Computed values

## free-standing (001) slab of tetragonal (P42/nmc) HfO₂ with 6 cation layers, indexed with a = 3.6 Å, b = 3.6 Å, c = 5.2 Å, 1 × (O → 2 Cl) per 25 Å² surface cell on each side
r2SCAN+rVV10 results
remark: not checked against measurements; it may have no barrier to the lower form; only metastable
bulk-referenced out-of-plane strain between cation planes 1 and 2 (labeled from the surface, two-face average): -4.1 %
bulk-referenced out-of-plane strain between cation planes 2 and 3 (labeled from the surface, two-face average): 0.5 %
bulk-referenced out-of-plane strain between cation planes 3 and 4 (labeled from the surface, two-face average): -1.0 %

## 8-cation-layer free-standing (100) slab of NaCl-type ZnO (Fm-3m), double-sided adsorption, 4 H₂O per side per (2×2) cell of 36 Å²
r2SCAN+rVV10 results
remark: not checked against measurements
bulk-referenced out-of-plane strain between cation planes 1 and 2 (labeled from the surface, two-face average): 6.4 %
bulk-referenced out-of-plane strain between cation planes 2 and 3 (labeled from the surface, two-face average): -1.6 %
bulk-referenced out-of-plane strain between cation planes 3 and 4 (labeled from the surface, two-face average): 0.5 %
bulk-referenced out-of-plane strain between cation planes 4 and 5 (labeled from the surface, two-face average): -0.4 %

## a free-standing (0001) film of 6 cation layers cut from wurtzite (P63mc) GaN, 2×2 cell, with 1 × (NH2⁻ added on the positive face and H⁺ added on the negative face) per 35 Å² cell
r2SCAN+rVV10 results
remark: not checked against measurements; without spin, though a triplet is lower in r2SCAN+rVV10; it may have no barrier to the lower form; only metastable
percent change in the distance between cation planes 1 and 2 with respect to the bulk (counting from the positively polarized surface): 0.2 %
percent change in the distance between cation planes 2 and 3 with respect to the bulk (counting from the positively polarized surface): -0.3 %
percent change in the distance between cation planes 3 and 4 with respect to the bulk (counting from the positively polarized surface): -0.5 %
percent change in the distance between cation planes 4 and 5 with respect to the bulk (counting from the positively polarized surface): -0.3 %
percent change in the distance between cation planes 5 and 6 with respect to the bulk (counting from the positively polarized surface): 0.2 %

## a free-standing (010) film of 10 cation layers cut from β (C2/m) Ga2O3, indexed on a 12.2 × 3.0 × 5.8 Å cell, in-plane lattice relaxed, with areas as cut, bare
r2SCAN+rVV10 results
remark: this method missed its lab check
bulk-referenced out-of-plane strain between cation planes 1 and 2 (labeled from the surface, two-face average): 15.4 %
bulk-referenced out-of-plane strain between cation planes 2 and 3 (labeled from the surface, two-face average): -2.5 %
bulk-referenced out-of-plane strain between cation planes 3 and 4 (labeled from the surface, two-face average): 2.7 %
bulk-referenced out-of-plane strain between cation planes 4 and 5 (labeled from the surface, two-face average): -0.6 %
bulk-referenced out-of-plane strain between cation planes 5 and 6 (labeled from the surface, two-face average): 1.6 %

## free-standing rutile (P42/mnm) TiO₂(100) slab with 6 cation layers, double-sided adsorption, 5 HF per side per (2×2) cell of 54 Å²
r2SCAN+rVV10 results
remark: not checked against measurements
bulk-referenced out-of-plane strain between cation planes 1 and 2 (labeled from the surface, two-face average): 0.1 %
bulk-referenced out-of-plane strain between cation planes 2 and 3 (labeled from the surface, two-face average): 0.7 %
bulk-referenced out-of-plane strain between cation planes 3 and 4 (labeled from the surface, two-face average): 0.0 %

## a free-standing (100) film of 8 cation layers cut from rock salt (Fm-3m) AlN, 2×2 cell, with 2 H2O taken up on each face per 32 Å² cell
r2SCAN+rVV10 results
remark: not checked against measurements; it may have no barrier to the lower form; only metastable
bulk-referenced out-of-plane strain between cation planes 1 and 2 (labeled from the surface, two-face average): 18.9 %
bulk-referenced out-of-plane strain between cation planes 2 and 3 (labeled from the surface, two-face average): 0.3 %
bulk-referenced out-of-plane strain between cation planes 3 and 4 (labeled from the surface, two-face average): -0.1 %
bulk-referenced out-of-plane strain between cation planes 4 and 5 (labeled from the surface, two-face average): 0.0 %

## free-standing 4-cation-layer film of hexagonal P-3m1 La₂O₃ with (0001) faces, indexed on a 3.9 × 3.9 × 6.1 Å cell, 2×2 supercell, 1 O per face each replaced by 2 Cl, per 53 Å² cell
r2SCAN+rVV10 results
remark: not checked against measurements; the film left that phase as it relaxed, and what it became depends on the search
bulk-referenced out-of-plane strain between cation planes 1 and 2 (labeled from the surface, two-face average): -1.2 %
bulk-referenced out-of-plane strain between cation planes 2 and 3 (labeled from the surface, two-face average): 5.0 %